Calculated properties

Calculations on the europium chloride EuCl₅ in Cmmm, no. 65 with r2SCAN+rVV10 yield a net magnetic moment of 1.0 μB/atom.

With r²SCAN, we obtain for SnKAsTe in Pca2₁, no. 29 a calculated band gap of 1.4 eV.